Calculated properties

RPBE run on WSi₂, (001)-cut slab, ca. 12 Å thick finished: work function = 4.34 eV
PBEsol run on GaMnGe (P4/nmm, #129), (100) slab, d_slab = 9.9 Å finished: work function = 4.48 eV
LDA run on SnNi₃ (P6₃/mmc, #194), (0001) slab, d_slab = 6.3 Å finished: work function = 4.85 eV
PBEsol run on HfZrN₂ (P4/mmm, #123), (110) slab, d_slab = 4.5 Å finished: work function = 2.82 eV
PBEsol run on PdAu3, (111) film, about 9 Å thick finished: work function = 5.38 eV
PBEsol run on Ni₃Co₂Fe (C2/m, #12), (100) slab, d_slab = 4.0 Å finished: work function = 5.02 eV
PBEsol run on Heusler GaPd₂Li, (110) slab, d_slab = 8.4 Å finished: work function = 4.16 eV
PBE run on VHfSi₄ (Amm2, #38), (010) slab, d_slab = 8.9 Å finished: work function = 4.45 eV
PBEsol run on In₂PSb (R3̄m, #166), (112̄0) slab, d_slab = 4.0 Å finished: work function = 4.74 eV
PBE run on Al, (0001)-cut slab, ca. 7 Å thick finished: work function = 4.08 eV
r2SCAN run on ZrSrO₂ (R3m, #160), (112̄0) slab, d_slab = 3.6 Å finished: work function = 2.61 eV
r2SCAN+D3(BJ) run on Ca₂N (R3̄m, #166), (112̄0) slab, d_slab = 8.9 Å finished: work function = 2.25 eV [experimental value: Ca2N (R-3m): work function = 2.6 eV (plane perpendicular to the anionic electron layer)]
PBE run on RuWN2 (P3m1), (11-20) surface, 4.2 Å film finished: work function = 3.93 eV
WC run on PdFe₃ (Cmmm, #65), (010) slab, d_slab = 6.3 Å finished: work function = 4.68 eV
r2SCAN run on GaSbP₆ (R3m, #160), (112̄0) slab, d_slab = 10.9 Å finished: work function = 4.79 eV
r2SCAN run on WN (P6₃mc, #186), (101̄0) slab, d_slab = 10.0 Å (remark: doubtful: the cells may differ in a second way, such as a distortion that only some of them made, so their differences needn't come from the stated change) finished: work function = 4.88 eV [experimental value: WN (phase not stated): work function = 5 eV]
PBE run on NiFeMn (I4mm, #107), (110) slab, d_slab = 5.2 Å (remark: not the ground state) finished: work function = 4.36 eV
PBE run on B2 IrAl (Pm-3m), (110) surface, 4.2 Å film finished: work function = 4.99 eV
PBE run on B20 CoGe (P2₁3, #198), (001) slab, d_slab = 6.9 Å finished: work function = 4.22 eV
r2SCAN+rVV10 run on YRh2Ge2 (I4/mmm), (100) surface, 6.1 Å film finished: work function = 4.29 eV
PBEsol run on Fe3Sn (P63/mmc), (0001) surface, 8.5 Å film finished: work function = 4.64 eV
PBEsol run on WRhO₂S₂ (Cmmm, #65), (010) slab, d_slab = 8.0 Å finished: work function = 5.47 eV
r2SCAN run on Cu₃Pt (P2/m, #10), (100) slab, d_slab = 12.6 Å finished: work function = 4.89 eV
PBEsol run on SnTiSe4, In substituting for Sn in a sheet, 25% In finished: work function = 5.79 eV
PBEsol run on PdCoSi₂ (P2₁, #4), (100) slab, d_slab = 4.6 Å finished: work function = 4.79 eV
PBEsol run on hexagonal CrSi₂, (0001) slab, d_slab = 6.4 Å (remark: doubtful) finished: work function = 4.28 eV [experimental value: CrSi2 (P6222): work function = 3.9 eV (approximate mid-value of reported values)]
LDA run on rocksalt NiH, (001) slab, d_slab = 5.5 Å finished: work function = 5.21 eV
PBEsol run on InSc₄N₅ (C2/m, #12), (100) slab, d_slab = 9.2 Å finished: work function = 3.52 eV
r2SCAN+rVV10 run on WNbGe₂Si₂ (Cm, #8), (010) slab, d_slab = 9.8 Å finished: work function = 4.67 eV
PBE run on Cu₄SrAs₂ (R3̄m, #166), (101̄0) slab, d_slab = 3.6 Å finished: work function = 3.84 eV
optB88-vdW run on Cu2Sb, (001) film, about 12 Å thick, with As for the outermost Sb finished: work function = 4.65 eV
PBE run on HfCoNiSi2 (I-4m2), (100) surface, 5.6 Å film finished: work function = 4.57 eV